With r2SCAN+U, we obtain for Lu4Cu4Mn3FeSc4O20 (Pm) a bulk modulus K of 159 GPa.